{"formula": "wurtzite GaN", "sg": "P63mc", "case": "Mn on Ga's site next to Sn on Ga's site, charge 0, spin 5/2, about C1 symmetry, nucleus: Ga with 4 N at 1.90 to 1.98 Å, 3.23 Å from the atom with the most spin, the lower in isotropic coupling's size of 2 such", "xc": "r²SCAN on HSE06 geometries", "⁶⁹Ga quadrupole coupling constant [MHz]": 15.4, "atomic spin population (Voronoi partitioning) [electrons]": 0.010}
{"formula": "beta-gallium(III) oxide", "sg": "C2/m", "case": "Li atom occupying a Ga lattice site adjacent to a S atom occupying an O lattice site, charge +1, spin 1/2, on the Ga site with 4 O at a mean 1.84 Å and the O site with 3 Ga at a mean 1.91 Å, about C1 symmetry, nucleus: Ga with 5 O at 1.93 to 2.07 Å and 1 S at 2.38 Å, 2.38 Å from the atom with the most spin", "xc": "HSE", "remark": "this charge is never the stable one; the sign means little, as η is near 1", "⁶⁹Ga quadrupole coupling constant [MHz]": 8.78, "asymmetry parameter η": 0.97}